Calculated properties

Within HSE06//r2SCAN+rVV10, Si(111), with one Cl on each top Si atom (remark: a thin slab's edges, which may be those of its other face) is found to have an E_VBM vs. vacuum level of -6.25 eV.
A nearest-neighbor Li_{Ga}–Mn_{Ga} pair in hexagonal gallium(III) nitride (charge 0, spin 1, about Cs symmetry, nucleus: Li with 4 N at 1.98 to 2.27 Å, part of the defect, 3.24 Å from the atom with the most spin) was studied in HSE06, where its a_iso(⁷Li) equals 0.82 MHz, its dipolar HFCC A_dip of ⁷Li (A∥ = A_iso + 2A_dip) equals 0.90 MHz, its CQ(⁷Li) equals -0.26 MHz, its asymmetry parameter of the electric-field-gradient (EFG) tensor equals 0.13 and its Voronoi spin population of the atom equals 0.003 electrons.
Within optB86b-vdW on r2SCAN geometries, a Mn_{Au} center in purple gold (AuAl2) [Fm-3m] (remark: not checked against measurements) is found to have a defect formation energy of dissolved Mn, chemical potentials fixed by bulk Mn and bulk Au of 1.90 eV.
Within r2SCAN, a Zn atom (bonded to 4 O; 3.78 Å from the defect) at interstitial H (charge -1; as a hydroxyl; nearest metals Zn at 2.4 Å, Zn at 2.4 Å, In at 2.6 Å, Zn at 2.7 Å and In at 2.9 Å) in amorphous ternary oxide containing indium and zinc in a mole ratio of 1 to 5 (remark: such values missed their lab check; a learned potential made the glass; it may ionize in a larger cell; metals trap two of the electrons, and in HSE06 such forms are almost never as stable as charge +1) is found to have a ⁶⁷Zn quadrupolar coupling constant C_Q of 12.3 MHz and an EFG tensor asymmetry of 0.83.